Computed values

Heusler FeCo2Ga, Nb-on-Ga substitution, 1 of 8 replaced / r2SCAN / substitution energy: 0.50 eV